Calculated properties

At the HSE06-D3(BJ)//r2SCAN+rVV10 level, the reaction AsH3(g) + H* → AsH2* + H2(g) (exchange with a surface group; the molecule's H atom bonds to the surface group's H atom, and the rest of the molecule stays on the surface) at a surface P atom on H-covered GaP(001)-2×2 (one H on each dimer, 1.18 nm² cell) (remark: not checked against measurements) shows an activation energy with respect to the adsorbed reactant of 1.42 eV, an apparent activation energy (TS relative to the separated reactants) of 1.02 eV, a reverse activation barrier measured from the adsorbed final state of 0.75 eV and an energetic span δE, max(E_j − E_i) with state j after state i, desorption included of 1.42 eV. At the LAK with a full core hole on r2SCAN geometries level, an O atom (neighbours Ga at 1.91 Å (which has 4 O), Ga at 1.98 Å (4 O), In at 2.23 Å (5 O), In at 2.27 Å (5 O)) in amorphous In-Ga oxide (In:Ga = 3:1) (defect-free, quenched sample 1, 1 eV broadening, energy scale calibrated to ZnO's measured peak) (remark: such values missed their lab check; a learned potential made the glass) shows an O K-edge XANES onset energy at σ = 0.25 Mb of 532.61 eV, an O K-edge XAS centroid (528–548 eV) of 538.32 eV, an oxygen K-edge absorption peak energy (1st of 2 peaks) of 534.9 eV and an O K-edge XAS peak position (peak 2 of 2) of 538.4 eV. According to HSE06, the Ru interstitial (Ruᵢ) in diamond cubic silicon in Fd3̄m (in its lowest form at each charge) has an elastic dipole P at charge -1, Fermi level at the valence band maximum, with P_ij = P δ_ij (positive for expansion of the host) of -0.2 eV. At the r2SCAN+rVV10 on rescaled PBEsol geometries level, the ledge along [0001] on the (101̄0)-oriented surface of ruthenium in P6₃/mmc (unreconstructed, terrace ending in a close pair of planes, one layer high, from the vicinal (4-1-30) surface with terraces 9.4 Å wide, lowest-energy edge termination in PBEsol, whose least coordinated atom is Ru with 7 neighbours) (remark: this method missed its lab check; run without spin, though a magnetic state lies lower) shows a ledge formation energy per edge repeat unit of 1108 meV and a step energy per unit length of 260.4 meV/Å. According to HSE06 ΔSCF on r2SCAN geometries, a metal with a share of the trapped electrons at an O vacancy holding one H (charge -1; with two electrons trapped on metals) in amorphous InGaZnO4 of low density (4.75 g/cm³) (remark: not checked against measurements; a learned potential made the glass; some sites may ionize in a larger cell; most sites are probably less stable than at charge +1) has a Zn 2p binding energy shift scatter (1σ, 4 sites where the selected atom is Zn) of 0.57 eV. According to LAK on r2SCAN geometries, an O atom (neighbours Ga at 1.88 Å (which has 5 O), In at 2.03 Å (5 O), In at 2.15 Å (6 O); 2.77 Å from the defect) at interstitial H (charge -1; as H on metal; nearest metals Zn at 1.8 Å, In at 1.8 Å, In at 2.8 Å, Ga at 2.9 Å and In at 3.0 Å) in amorphous InGaZnO_x (In/Ga/Zn molar ratio 4/1/1) (remark: such values missed their lab check; a learned potential made the glass; usually not the lowest form at this charge) has a ¹⁷O quadrupole coupling C_Q (eQV_zz/h) of 5.23 MHz and a quadrupolar asymmetry parameter η_Q of 0.39. According to HSE06 ΔSCF on r2SCAN+rVV10 geometries, an O atom (in CH3O3S; bonded to S, and to Si of the surface) of reacted MeSO3H (split into CH3O3S (on Si) and H (on O)) on dehydrated amorphous SiO₂ surface exposing strained silicon atoms and bearing 1.4 free OH groups per square nanometer (coverage 0.69 per nm²) (remark: not checked against measurements; one small patch, and a learned potential made the glass; the surface is metastable, as it has a lower form; other products may be lower) has an O 1s CLS w.r.t. the S-bound O site of gas-phase MsOH of 1.01 eV. At the PBE0-D3(BJ)//ωB97X-D3(BJ) level, the gas-phase ion-pair formation e⁻ + TeH(iPr) → Te(iPr)⁺ + H⁻ + e⁻ (remark: not checked against measurements) shows a reaction threshold energy from thermochemistry at 0 K of 10.10 eV.